{"formula": "AlB2-type ZrB2", "sg": "P6/mmm, hexagonal", "case": "neutral native boron interstitial, 24-atom cell", "xc": "r2SCAN meta-GGA", "largest displacement of a host atom [angstrom]": 0.705}
{"formula": "Pt10Tl2AsP", "sg": "Pmmm, orthorhombic", "case": "neutral phosphorus antisite on the platinum site (site 4 of 5), 28-atom cell", "xc": "DFT (PBEsol)", "largest displacement of a host atom [angstrom]": 0.223}
{"formula": "MgCu2GeTe4", "sg": "I-4, tetragonal", "case": "neutral lithium interstitial, 32-atom cell", "xc": "DFT (PBEsol)", "largest displacement of a host atom [angstrom]": 0.264}
{"formula": "Zr2PdNiSn2", "sg": "R3m", "case": "neutral H interstitial, 24-atom cell", "xc": "DFT (PBEsol)", "largest displacement of a host atom [angstrom]": 0.089}
{"formula": "GaAl3O6", "sg": "Pm", "case": "neutral H interstitial, 30-atom cell", "xc": "DFT (PBEsol)", "largest displacement of a host atom [angstrom]": 0.506}
{"formula": "TaNbC2", "sg": "P-6m2, hexagonal", "case": "neutral boron interstitial, 48-atom cell", "xc": "DFT-LDA", "largest displacement of a host atom [angstrom]": 0.512}
{"formula": "SrCaZr2Al8", "sg": "Cm", "case": "neutral Al interstitial, 36-atom cell", "xc": "DFT (PBEsol)", "largest displacement of a host atom [angstrom]": 0.945}
{"formula": "SrCaSi", "sg": "Pnma", "case": "neutral Ca interstitial, 24-atom cell", "xc": "DFT (PBEsol)", "largest displacement of a host atom [angstrom]": 0.607}